WMo₃Te₈ in Imm2, (010) plane strained biaxially by -2.4%
functional: rVV10
remark: doubtful
elastic strain energy: 13.76 meV per atom

GeSiSb2O in Cc, -1% uniaxial strain along [001]
functional: DFT-PBEsol
elastic strain energy: 0.112 meV per atom
σ (uniaxial, tension positive): -0.340 GPa

TiNb₂MoN₄ in P3̄m1, (0001) plane strained biaxially by -1%
functional: PET-OMat-S (machine-learned potential)
elastic strain energy: 4.013 meV per atom
mean in-plane stress (negative in compression): -6.180 GPa

InGa2PAs2 in P3m1, +3% uniaxial strain along [11-20], other dimensions held
functional: DFT (LDA)
elastic strain energy: 7.550 meV per atom
σ (uniaxial, tension positive): 3.399 GPa

Hf₂InC MAX phase, (0001) plane strained biaxially by +1.5%
functional: PET-MAD-S 1.6 (machine-learned potential)
elastic strain energy: 6.458 meV per atom
mean in-plane stress (negative in compression): 3.587 GPa

Rb₂SiF₆ in Fm3̄m, uniaxial [111] strain of +1%
functional: WC
elastic strain energy: -0.027 meV per atom
σ (uniaxial, tension positive): 0.090 GPa

AuCu3-type ScIn₃ in Pm3̄m, (001) plane strained biaxially by +1%
functional: PET-MAD-S 1.6 (machine-learned potential)
elastic strain energy: 1.118 meV per atom
mean in-plane stress (negative in compression): 0.799 GPa

P-AuBr, (001) plane strained biaxially by +0.8%
functional: PBE+D3(BJ)
elastic strain energy: 0.252 meV per atom
mean in-plane stress (negative in compression): 0.200 GPa

TaSnS₂Se₂, 2D sheet, biaxially strained in plane by -1.6%
functional: SevenNet-l3i5 (machine-learned potential)
elastic strain energy: 3.754 meV per atom
mean in-plane stress (σxx + σyy)/2 (negative in compression): -0.987 N/m

Al₁₂Sb₃PAs₈ in Cm, (001) plane strained biaxially by +0.5%
functional: DFT-PBE
elastic strain energy: 0.426 meV per atom
mean in-plane stress (negative in compression): 0.575 GPa

TiSiO₄ in P6̄m2, uniaxial [112̄0] strain of +0.5%
functional: PET-OMat-S (machine-learned potential)
elastic strain energy: 0.129 meV per atom
σ (uniaxial, tension positive): 0.395 GPa

W3MoS2Se6 in Pm, +1.5% uniaxial strain along [010]
functional: PET-MAD-S 1.6+D3(BJ) (machine-learned potential)
elastic strain energy: 2.766 meV per atom
σ (uniaxial, tension positive): 2.839 GPa

HfZrGe₂O₈ in P2, (100) plane strained biaxially by -1%
functional: PET-MAD-S 1.6 (machine-learned potential)
elastic strain energy: 1.656 meV per atom
mean in-plane stress (negative in compression): -2.225 GPa

rutile GeO₂, (100) plane strained biaxially by -1%
functional: MACE-MPA-0 (machine-learned potential)
elastic strain energy: 2.252 meV per atom
mean in-plane stress (negative in compression): -3.691 GPa

YScN₂ in P4/mmm, uniaxial [110] strain of +2%
functional: DFT-r2SCAN
elastic strain energy: 4.728 meV per atom
σ (uniaxial, tension positive): 5.762 GPa

ScNbSn4 in I422, +0.75% biaxial strain in the (110) plane
functional: MACE-MPA-0 (machine-learned potential)
elastic strain energy: 0.853 meV per atom
mean in-plane stress (negative in compression): 0.762 GPa

high quartz (SiO₂), uniaxial [11̄00] strain of -1.5%
functional: DFT-PBEsol
elastic strain energy: 1.280 meV per atom
σ (uniaxial, tension positive): -1.794 GPa

Mo₃TlTe₃ in P6₃/m, ε = +1.5% along [112̄0], all other strain components zero
functional: PET-OMat-S (machine-learned potential)
elastic strain energy: 0.675 meV per atom
σ (uniaxial, tension positive): 0.515 GPa

LaSb2As3 in P-6m2, +0.75% biaxial strain in the (10-10) plane
functional: DFT (LDA)
elastic strain energy: 0.831 meV per atom
mean in-plane stress (negative in compression): 0.773 GPa

Cs2AgYCl6 in Fm-3m, -1% biaxial strain in the (001) plane
functional: DFT-PBEsol
elastic strain energy: 1.020 meV per atom
mean in-plane stress (negative in compression): -0.512 GPa

WMoS₂Se₂ in P6̄m2, (0001) plane strained biaxially by -3.6%
functional: rev-vdW-DF2
elastic strain energy: 42.81 meV per atom
mean in-plane stress (negative in compression): -10.32 GPa

Cd2SeTe in R3m, -1% biaxial strain in the (0001) plane
functional: r2SCAN+rVV10
elastic strain energy: 1.528 meV per atom
mean in-plane stress (negative in compression): -0.786 GPa

Pd₂Au₃Ag in C2/m, (001) in-plane biaxial strain of +1%, no out-of-plane cell relaxation
functional: DFT-r2SCAN
remark: doubtful: two programs disagree under PBEsol
elastic strain energy: 3.308 meV per atom

Fe₆CoPt in P4/mmm, (001) in-plane biaxial strain of +1%, no out-of-plane cell relaxation
functional: DFT-PBEsol
remark: doubtful
elastic strain energy: 2.926 meV per atom

Ge₅Si₇ in Cm, (001) plane strained biaxially by -0.5%
functional: Tersoff (force field)
elastic strain energy: 0.553 meV per atom
mean in-plane stress (negative in compression): -0.823 GPa

CoCu in P6̄m2, (101̄0) plane strained biaxially by -1.6%
functional: CHGNet 0.3.0 (machine-learned potential)
elastic strain energy: 3.771 meV per atom
mean in-plane stress (negative in compression): -3.372 GPa

TaW3O8 in Pmmm, -2.25% biaxial strain in the (100) plane
functional: PET-OMAD-S (machine-learned potential)
elastic strain energy: 18.77 meV per atom
mean in-plane stress (negative in compression): -11.84 GPa

CdZn3S3Se in Pm, +1.5% biaxial strain in the (001) plane
functional: PET-MAD-S 1.6 (machine-learned potential)
elastic strain energy: 3.358 meV per atom
mean in-plane stress (negative in compression): 1.639 GPa

Sn2Ge5Se7 in C2/m, -3% uniaxial strain along [001]
functional: SevenNet-l3i5 (machine-learned potential)
elastic strain energy: 3.145 meV per atom
σ (uniaxial, tension positive): -1.339 GPa

MoSe₂, 2D sheet, uniaxial strain of +1% in the sheet plane, transverse to the shortest primitive vector
functional: DFT-PBEsol
elastic strain energy: 0.944 meV per atom
σ2D (uniaxial, tensile positive): 1.103 N/m

In₃GaSe₄ in P3m1, ε = +2% along [112̄0], all other strain components zero
functional: PBE+D3(BJ)
elastic strain energy: 1.939 meV per atom
σ (uniaxial, tension positive): 1.304 GPa

Ag5CuSn2 in Pmm2, +1.5% uniaxial strain along [100]
functional: SevenNet-l3i5 (machine-learned potential)
elastic strain energy: 0.465 meV per atom
σ (uniaxial, tension positive): 0.508 GPa